tungsten sulfide selenide (P3̄m1), F dopant on a S site by r2SCAN+rVV10 with HSE06 band edges → no. of unpaired e⁻ (charge +1) 0.00, no. of unpaired e⁻ (charge 0) 1, no. of unpaired e⁻ (charge -1) 0.00
rhombohedral barium titanium oxide, Fe dopant on a Ba site by r2SCAN with HSE06 band edges (remark: further charges may be stable) → no. of unpaired e⁻ (charge +2) 4, no. of unpaired e⁻ (charge 0) 4
γ-dicalcium germanate, Ca vacancy, site 4a at 0 0 0 by r2SCAN with HSE06 band edges (remark: further charges may be stable) → no. of unpaired e⁻ (charge +2) 0.00, no. of unpaired e⁻ (charge +1) 1, no. of unpaired e⁻ (charge -1) 1, no. of unpaired e⁻ (charge -2) 0.00
La₃Au₃Bi₄ (I4̄3d), La antisite on the Au site by r2SCAN+rVV10 with HSE06 band edges → no. of unpaired e⁻ (charge +2) 0.00, no. of unpaired e⁻ (charge +1) 1
yttrium aluminum monoclinic (P2₁/c), F dopant on an O site, site 4e at 0.19 0.0 0.61 by r2SCAN with HSE06 band edges (remark: further charges may be stable) → no. of unpaired e⁻ (charge +1) 0.00, no. of unpaired e⁻ (charge 0) 1
cadmium germanium diphosphide chalcopyrite, Cd antisite on the Ge site by r2SCAN with HSE06 band edges → no. of unpaired e⁻ (charge 0) 0.00, no. of unpaired e⁻ (charge -1) 1, no. of unpaired e⁻ (charge -2) 0.00
W3Se4S2 (P-6m2), Se on W's site, site 2h at 1/3 2/3 0.32 by r2SCAN+rVV10 with HSE06 band edges (remark: further charges may be stable; The perfect crystal gains by a distortion that a defect or a carrier set off in another calculation, so it is probably unstable at 0 K, and these numbers are for the undistorted form) → no. of unpaired e⁻ (charge 0) 0.00, no. of unpaired e⁻ (charge -1) 1
Zn3BeTe4 (P-43m), F on Te's site by r2SCAN+rVV10 with HSE06 band edges → no. of unpaired e⁻ (charge +1) 0.00, no. of unpaired e⁻ (charge -1) 0.00, no. of unpaired e⁻ (charge -2) 1, no. of unpaired e⁻ (charge -3) 0.00
BaSe2 (C2/c), P on Se's site by r2SCAN+rVV10 with HSE06 band edges → no. of unpaired e⁻ (charge +1) 0.00, no. of unpaired e⁻ (charge 0) 1, no. of unpaired e⁻ (charge -1) 0.00
zinc-blende ZnSe (F4̄3m), Ta dopant on a Zn site by r2SCAN with HSE06 band edges (remark: further charges may be stable) → no. of unpaired e⁻ (charge +3) 0.00, no. of unpaired e⁻ (charge +2) 1, no. of unpaired e⁻ (charge +1) 2
Y3Ga5O12 (Ia-3d), Ga on Y's site by r2SCAN with HSE06 band edges (remark: further charges may be stable) → no. of unpaired e⁻ (charge +1) 1, no. of unpaired e⁻ (charge 0) 0.00, no. of unpaired e⁻ (charge -2) 0.00
K₂AgSb₃O₉ (Pn3̄), native O interstitial by r2SCAN with HSE06 band edges (remark: further charges may be stable) → no. of unpaired e⁻ (charge +1) 1, no. of unpaired e⁻ (charge -1) 1
Bi2Si2O7 (C2/m), interstitial O by r2SCAN with HSE06 band edges → no. of unpaired e⁻ (charge +1) 1, no. of unpaired e⁻ (charge 0) 0.00, no. of unpaired e⁻ (charge -1) 1, no. of unpaired e⁻ (charge -2) 0.00
Ca₂TiO₄ (Pnma), Ca vacancy, site 4a at 0 0 0 by r2SCAN with HSE06 band edges (remark: further charges may be stable) → no. of unpaired e⁻ (charge 0) 2, no. of unpaired e⁻ (charge -1) 1, no. of unpaired e⁻ (charge -2) 0.00
delafossite silver aluminum oxide (R3̄m), O vacancy by r2SCAN with HSE06 band edges (remark: further charges may be stable) → no. of unpaired e⁻ (charge +2) 0.00, no. of unpaired e⁻ (charge +1) 1, no. of unpaired e⁻ (charge 0) 0.00
Ta₂RuPtSn₂ (I4̄2d), C dopant on a Sn site by r2SCAN with HSE06 band edges (remark: further charges may be stable) → no. of unpaired e⁻ (charge +4) 0.00, no. of unpaired e⁻ (charge +2) 2, no. of unpaired e⁻ (charge 0) 0.00, no. of unpaired e⁻ (charge -1) 1